Calculated properties

amorphous C63Si32H5 at 2.462 g/cm³
functional: r²SCAN+rVV10
remark: a learned potential made the glass
specific heat capacity in the harmonic approximation at 100 K: 0.184 J g⁻¹ K⁻¹
specific heat capacity in the harmonic approximation at 150 K: 0.352 J g⁻¹ K⁻¹
specific heat capacity in the harmonic approximation at 200 K: 0.513 J g⁻¹ K⁻¹
specific heat capacity in the harmonic approximation at 250 K: 0.656 J g⁻¹ K⁻¹
specific heat capacity in the harmonic approximation at 300 K: 0.778 J g⁻¹ K⁻¹
specific heat capacity in the harmonic approximation at 400 K: 0.966 J g⁻¹ K⁻¹

amorphous Zn44In30Ga26 oxide
functional: r²SCAN+rVV10
remark: a learned potential made the glass
specific heat capacity in the harmonic approximation at 100 K: 0.201 J g⁻¹ K⁻¹
specific heat capacity in the harmonic approximation at 150 K: 0.289 J g⁻¹ K⁻¹
specific heat capacity in the harmonic approximation at 200 K: 0.356 J g⁻¹ K⁻¹
specific heat capacity in the harmonic approximation at 250 K: 0.405 J g⁻¹ K⁻¹
specific heat capacity in the harmonic approximation at 300 K: 0.439 J g⁻¹ K⁻¹
specific heat capacity in the harmonic approximation at 400 K: 0.483 J g⁻¹ K⁻¹

a-Ga29As21Ge11Se39
functional: r²SCAN+rVV10
remark: a learned potential made the glass
specific heat capacity in the harmonic approximation at 100 K: 0.221 J g⁻¹ K⁻¹
specific heat capacity in the harmonic approximation at 150 K: 0.271 J g⁻¹ K⁻¹
specific heat capacity in the harmonic approximation at 200 K: 0.295 J g⁻¹ K⁻¹
specific heat capacity in the harmonic approximation at 250 K: 0.308 J g⁻¹ K⁻¹
specific heat capacity in the harmonic approximation at 300 K: 0.315 J g⁻¹ K⁻¹
specific heat capacity in the harmonic approximation at 400 K: 0.323 J g⁻¹ K⁻¹

amorphous 77.8Al2O3-7.4La2O3-14.8SiO2 (mol%)
functional: r²SCAN+rVV10
remark: a learned potential made the glass
specific heat capacity in the harmonic approximation at 100 K: 0.211 J g⁻¹ K⁻¹
specific heat capacity in the harmonic approximation at 150 K: 0.358 J g⁻¹ K⁻¹
specific heat capacity in the harmonic approximation at 200 K: 0.487 J g⁻¹ K⁻¹
specific heat capacity in the harmonic approximation at 250 K: 0.594 J g⁻¹ K⁻¹
specific heat capacity in the harmonic approximation at 300 K: 0.679 J g⁻¹ K⁻¹
specific heat capacity in the harmonic approximation at 400 K: 0.797 J g⁻¹ K⁻¹

amorphous 67ZrO2-33SiO2 (mol%)
functional: r²SCAN+rVV10
remark: a learned potential made the glass
specific heat capacity in the harmonic approximation at 100 K: 0.195 J g⁻¹ K⁻¹
specific heat capacity in the harmonic approximation at 150 K: 0.306 J g⁻¹ K⁻¹
specific heat capacity in the harmonic approximation at 200 K: 0.394 J g⁻¹ K⁻¹
specific heat capacity in the harmonic approximation at 250 K: 0.461 J g⁻¹ K⁻¹
specific heat capacity in the harmonic approximation at 300 K: 0.513 J g⁻¹ K⁻¹
specific heat capacity in the harmonic approximation at 400 K: 0.583 J g⁻¹ K⁻¹

a-Sb36Se33Te31
functional: r²SCAN+rVV10
remark: a learned potential made the glass
specific heat capacity in the harmonic approximation at 500 K: 0.226 J g⁻¹ K⁻¹
specific heat capacity in the harmonic approximation at 600 K: 0.226 J g⁻¹ K⁻¹

amorphous 75ZnO-17SiO2-8SnO2 (mol%)
functional: r²SCAN+rVV10
remark: a learned potential made the glass
specific heat capacity in the harmonic approximation at 100 K: 0.234 J g⁻¹ K⁻¹
specific heat capacity in the harmonic approximation at 150 K: 0.332 J g⁻¹ K⁻¹
specific heat capacity in the harmonic approximation at 200 K: 0.408 J g⁻¹ K⁻¹
specific heat capacity in the harmonic approximation at 250 K: 0.464 J g⁻¹ K⁻¹
specific heat capacity in the harmonic approximation at 300 K: 0.507 J g⁻¹ K⁻¹
specific heat capacity in the harmonic approximation at 400 K: 0.563 J g⁻¹ K⁻¹

a-SiO0.687N0.875
functional: r²SCAN+rVV10
remark: a learned potential made the glass
specific heat capacity in the harmonic approximation at 500 K: 0.961 J g⁻¹ K⁻¹
specific heat capacity in the harmonic approximation at 600 K: 1.03 J g⁻¹ K⁻¹

amorphous 55SiO2-45GeO2 (mol%)
functional: r²SCAN+rVV10
remark: a learned potential made the glass; the cells have voids
specific heat capacity in the harmonic approximation at 500 K: 0.758 J g⁻¹ K⁻¹
specific heat capacity in the harmonic approximation at 600 K: 0.802 J g⁻¹ K⁻¹

amorphous 44.4La2O3-37TiO2-14.8ZrO2-3.7Ta2O5 (mol%)
functional: r²SCAN+rVV10
remark: a learned potential made the glass
specific heat capacity in the harmonic approximation at 500 K: 0.439 J g⁻¹ K⁻¹
specific heat capacity in the harmonic approximation at 600 K: 0.451 J g⁻¹ K⁻¹

a-Al0.51Mg0.29Y0.2O0.936N0.28
functional: r²SCAN+rVV10
remark: a learned potential made the glass
specific heat capacity in the harmonic approximation at 100 K: 0.221 J g⁻¹ K⁻¹
specific heat capacity in the harmonic approximation at 150 K: 0.370 J g⁻¹ K⁻¹
specific heat capacity in the harmonic approximation at 200 K: 0.495 J g⁻¹ K⁻¹
specific heat capacity in the harmonic approximation at 250 K: 0.593 J g⁻¹ K⁻¹
specific heat capacity in the harmonic approximation at 300 K: 0.668 J g⁻¹ K⁻¹
specific heat capacity in the harmonic approximation at 400 K: 0.768 J g⁻¹ K⁻¹

amorphous Fe88P12 alloy
functional: r2SCAN meta-GGA
remark: a learned potential made the glass; some cells are partly ordered
specific heat capacity in the harmonic approximation at 500 K: 0.455 J g⁻¹ K⁻¹
specific heat capacity in the harmonic approximation at 600 K: 0.460 J g⁻¹ K⁻¹